First-principles data

In2NAs (R3m, #160), ε_biax = -1% in the (0001) plane | DFT-r2SCAN | volume per atom 21.2 Å³/atom
AlBNP (P3m1), on the lattice of GaBNP | DFT-r2SCAN (remark: without LO-TO splitting) | highest phonon wavenumber at q = 0 (without LO–TO splitting) 808 cm^-1
YAlO3 (Imma), +1.5% uniaxial strain along [001], other dimensions held | SevenNet-0 (machine-learned potential) | strain energy 2.750 meV/atom | applied uniaxial stress (σ > 0 for tension) 5.561 GPa
Ga2AlPAs2 (Imm2, #44), ε_biax = -0.5% in the (001) plane | DFT-PBE (remark: without LO-TO splitting) | highest phonon wavenumber at q = 0 (without LO–TO splitting) 406 cm^-1
Ba2ZrTiO6 (P4/mmm) | DFT-PBE | average electron effective mass 0.64 m0
Fe5Co2Pt2Ni (P4/mmm, #123), uniaxial strain ε = -2% along [110] | DFT-r2SCAN | N(E) within ~0.2 eV of EF 0.596 states/eV per atom | spin polarization near EF -56.30 % | maximum spin magnetic moment on a single atom 3.056 μB
CaPbTi2O6 (P4/mmm, #123) | DFT (LDA) | volume per atom 11.4 Å³/atom
Pb3Ge13 (P3m1) | PET-OMat-S (machine-learned potential) (remark: without LO-TO splitting) | highest phonon wavenumber at q = 0 (without LO–TO splitting) 253 cm^-1